Computed values

r2SCAN meta-GGA gives Ba2NiO4 (barium nickel oxide) (No. 139) a volume of 14.5 Å³ per atom.
PBEsol+D3(BJ) predicts that SnCdAg2S3Se (No. 8) (remark: doubtful: it includes the strain energy of another functional's geometry) has a formation energy of -0.32 eV per atom.
PET-OMat-S (machine-learned potential) predicts that a neutral vacant C site (site 2 of 2) in ordered Hf0.5Ti1.5NbC3 (No. 12) (relative to the pure elements, supercell of 36 atoms) has a formation energy of 0.55 eV.
DFT (PBEsol) predicts that Ca substituting for Mg in BaMgPdZn (R3m) (1 in 8) has a substitution energy of 0.45 eV.
DFT (PBEsol) gives the (110) surface of RuB (ruthenium boride) (No. 109) (thickness t = 5.0 Å) a surface energy of 3.47 J/m².
HSE06 hybrid DFT predicts that the (010) surface of intermetallic Sr2AuCu (No. 11) (thickness t = 8.9 Å) has a work function of 2.76 eV.
SOGGA predicts that Hf3Zr3NiSb2 (hafnium zirconium nickel antimonide) (No. 157) has a density of states within about 0.4 eV of the Fermi level of 0.738 states/eV per atom.
r2SCAN meta-GGA gives substitutional As on the Te site (next to 3 Hf) in a sheet of SnHf3Se6Te2 (1 of 6 replaced) (remark: doubtful) a work function of 5.80 eV.
r2SCAN meta-GGA predicts that the (110) surface of ordered TiNiGe0.5Si0.5 (No. 26) (thickness t = 9.7 Å) has a mean distance to the nearest neighbour of 2.370 Å, a distance between the film's outermost nuclei of 9.045 Å and a shortest distance between two atoms of 2.156 Å.
r2SCAN meta-GGA predicts that RbKAuBr4 (rubidium potassium gold bromide) (No. 47) has a density of states within about 0.4 eV of the Fermi level of 0.313 states/eV per atom, a shear modulus (Hill average) of 6.89 GPa, a Young's modulus (Hill average) of 17.43 GPa, an energy of mixing from K2AuBr4 and Rb2AuBr4 in the P4/mmm structure of 0.615 meV/atom, a Poisson's ratio (Hill average) of 0.264 and a longitudinal speed of sound in a polycrystal of 2.257 km/s.
DFT (PBEsol) predicts that a (110) surface slab of intermetallic FeCo5Al4 (~8 Å thick) has a lattice constant a of 3.993 Å, a lattice constant b of 14.09 Å, a mean distance to the nearest neighbour of 2.395 Å and a height between the outermost atoms of 6.247 Å.
HISS gives the (11-20) surface of intermetallic Sc2Pd3Sn2 (No. 160) (thickness t = 11.3 Å) a work function of 4.06 eV.
HSE06 hybrid DFT predicts that the (101) surface of intermetallic Zr5Ti4Ir4 (No. 87) (thickness t = 4.0 Å) (remark: doubtful: it includes the strain energy of another functional's geometry) has a surface energy of 2.04 J/m².
DFT (PBEsol) gives substitutional Y on the Sc site in cubic Laves phase Ir2Sc (1 of 8 replaced) a density of states within about 0.4 eV of the Fermi level of 0.789 states/eV per atom.
HSE06+D3(BJ) gives substitutional Sb on the S site (site 3 of 5) in Hf4NbS10 (hafnium niobium sulfide) (No. 12) (1 of 30 replaced) (remark: doubtful: the cells may differ in a second way, such as a distortion that only some of them made, so their differences needn't come from the stated change) a density of states within about 0.4 eV of the Fermi level of 0.058 states/eV per atom.
HSE06 hybrid DFT gives the (100) surface of intermetallic Ti2Al3 (No. 139) (thickness t = 5.6 Å) a density of states within about 0.2 eV of the Fermi level of 0.550 states/eV per atom.
r2SCAN meta-GGA gives a neutral Ga antisite on the Ni site in intermetallic TiNi2Ga (No. 123) (supercell of 32 atoms) a mean outward shift of the defect site's first shell of neighbours of 0.042 Å and a largest shift of a host atom of 0.152 Å.
r2SCAN meta-GGA predicts that the (311) surface of Ta (Im-3m) (6.4 Å film) has a density of states within about 0.2 eV of the Fermi level of 1.174 states/eV per atom.
r2SCAN meta-GGA gives substitutional H on the O site (site 1 of 3) in Bi2SO6 (No. 15) (H doping level: 2.78%) (remark: doubtful) a largest spin moment on one atom of 0.187 μB.
LAK gives Sn2Ge3 (I41) a density of states within about 0.4 eV of the Fermi level of 0.029 states/eV per atom.
HSE06 hybrid DFT predicts that a (110) surface slab of Zr3AlN (zirconium aluminum nitride) (~10 Å thick) has a calculated band gap of 0.00 eV.
DFT (PBEsol) gives a neutral vacant Mg site (site 1 of 2) in Mg2GeO4 (No. 148) (relative to the pure elements, supercell of 42 atoms) a formation energy of 9.55 eV.
optB86b-vdW predicts that a free-standing 2D crystal of BiTe2 (bismuth telluride) (No. 12) (1 monolayer) (remark: doubtful: it includes the strain energy of another functional's geometry) has a formation energy of 0.04 eV per atom.
BEEF-vdW gives LaScCuNi3 (P3m1) a volume of 17.6 Å³ per atom.
DFT (PBEsol) gives Y2BiTe (yttrium bismuth telluride) (No. 166) a density of states within about 0.4 eV of the Fermi level of 0.425 states/eV per atom.
MS0 gives a neutral vacant Sb site in Bi2Sb2Te3 (No. 166) (relative to the pure elements, supercell of 28 atoms) (remark: doubtful: it includes the strain energy of another functional's geometry) a formation energy of 1.07 eV.
DFT-LDA gives the (100) surface of ZrTaSi (zirconium tantalum silicide) (No. 129) (thickness t = 7.6 Å) a calculated band gap of 0.00 eV.
rVV10 predicts that Sn4HfS2Se8 (No. 156) has a bulk modulus of 35 GPa.
SevenNet-l3i5+D3(BJ) (machine-learned potential) gives YHOSe (No. 11) a shear modulus (Hill average) of 20.06 GPa, a Young's modulus (Hill average) of 53.73 GPa, a Poisson's ratio (Hill average) of 0.340, a longitudinal speed of sound in a polycrystal of 4.237 km/s, a transverse speed of sound in a polycrystal of 2.088 km/s and an elastic Debye temperature of 273.1 K.
PET-OMat-S (machine-learned potential) gives ordered In0.8Al0.2As0.1P0.1Sb0.8 (No. 21) a volume of 33.4 Å³ per atom.
PET-OMat-S (machine-learned potential) gives a neutral vacant N site (next to 3 In and 3 Y) in YSc3In2N6 (yttrium scandium indium nitride) (No. 164) (relative to the pure elements, supercell of 36 atoms) a formation energy of 2.29 eV.
r²SCAN+SOC predicts that a neutral Ag vacancy (site 2 of 2) in Ag4GeSb3Te8 (R-3m) (32-atom cell) has a density of states within about 0.4 eV of the Fermi level of 0.332 states/eV per atom.